Simulation summary

ωB97X-D3(BJ) gives the gas-phase protolysis Ta(CH3O)5 + HI → Ta(CH3O)4I + CH3OH a distance between the Ta and O atoms of the reacting bond in the first reactant of 1.92 Å, a BO_Mayer(Ta–O) of the reacting bond in reactant 1 of 1.05, a Ta partial charge in the first reactant (Hirshfeld scheme) of 0.87 e, an internuclear distance of the reacting H–I bond in the second reactant of 1.61 Å and a Mayer bond order of the reacting H-I bond in the second reactant of 0.99. ωB97X-D3(BJ) predicts that the reaction of Ta(CH3)3Cl2 with HCOOH to form Ta(HCOO)(CH3)3Cl and HCl in the gas phase has a r(Ta–O) for the bond formed in the first product of 2.22 Å, a Mayer bond index for the Ta-O bond formed in the first product of 1.03, a Hirshfeld charge q(Ta) in the first product of 0.71 e, a distance between the newly bonded H and Cl atoms in the second product of 1.28 Å and a H–Cl Mayer bond order in the second product (new bond) of 0.99. ωB97X-D3(BJ) predicts that the TS of the protolysis Ta(CH3O)5(g) + HCl(g) → Ta(CH3O)4Cl(g) + CH3OH(g) (on the singlet potential energy surface) has a breaking Ta–O bond length of 2.09 Å, a Ta-O Mayer bond order (breaking bond) of 0.62, a breaking H–Cl bond length of 1.55 Å, a H-Cl Mayer bond order (breaking bond) of 0.58, a distance between the Ta and Cl atoms of the bond being made of 3.87 Å and a MBO(Ta···Cl) for the bond being formed of 0.09.